Computed values

Formula	Space group	System	Method	Remark	Result
orthorhombic ordered NbAs0.5P0.5	Imm2, No. 44	+1.5% uniaxial deformation along [001]	DFT (PBE)	doubtful	density of states within about 0.2 eV of the Fermi level 0.210 states/eV per atom
orthorhombic HfZrTaNb2N5	Imm2, No. 44	-	PW91	-	density of states within about 0.2 eV of the Fermi level 0.391 states/eV per atom
hexagonal GaSe	P6_3/mmc, No. 194	-	DFT-LDA	-	density of states within about 0.2 eV of the Fermi level 0.277 states/eV per atom
orthorhombic PbB2CGe	Ima2, No. 46	-	DFT (r2SCAN)	-	density of states within about 0.2 eV of the Fermi level 0.151 states/eV per atom
hexagonal ZrSi	P6_3/mmc, No. 194	+0.8% (0001) biaxial strain	DFT (r2SCAN)	doubtful: the k-mesh, or the interpolation on it, may be too coarse	density of states within about 0.2 eV of the Fermi level 0.285 states/eV per atom; mean Fermi velocity 5.037 10⁵ m/s
rhombohedral SbBN2	R3m, No. 160	-1.6% (0001) biaxial strain	DFT (PBEsol)	-	density of states within about 0.2 eV of the Fermi level 0.218 states/eV per atom; mean Fermi velocity 5.135 10⁵ m/s; energy relative to the unstrained cell 9.070 meV/atom; mean in-plane stress, positive in tension -8.990 GPa
FeNiH4	Cmmm	-	optB88-vdW	-	density of states within about 0.2 eV of the Fermi level 0.553 states/eV per atom; spin polarisation near the Fermi level -67.00 %; largest spin moment on one atom 2.201 μB
tetragonal RhPt	P4/mmm, No. 123	+1.6% (110) biaxial strain	DFT (PBEsol)	-	density of states within about 0.2 eV of the Fermi level 1.775 states/eV per atom; energy relative to the unstrained cell 8.129 meV/atom; mean in-plane stress, positive in tension 5.687 GPa
ZnSnO3	Cm	-	DFT (PBE)	doubtful	density of states within about 0.2 eV of the Fermi level 0.047 states/eV per atom
tetragonal LaGdV2O6	P4/mmm, No. 123	-	DFT (r2SCAN)	not the ground state; doubtful	density of states within about 0.2 eV of the Fermi level 0.641 states/eV per atom; spin polarisation near the Fermi level 33.80 %
trigonal Sn2GePb	P3m1, No. 156	-2% uniaxial deformation along [0001]	rev-vdW-DF2	-	density of states within about 0.2 eV of the Fermi level 0.194 states/eV per atom; mean Fermi velocity 3.741 10⁵ m/s; uniaxial stress, positive in tension -1.191 GPa
hexagonal RePt9	P-6m2, No. 187	under 12 GPa pressure	DFT-LDA	-	density of states within about 0.2 eV of the Fermi level 1.421 states/eV per atom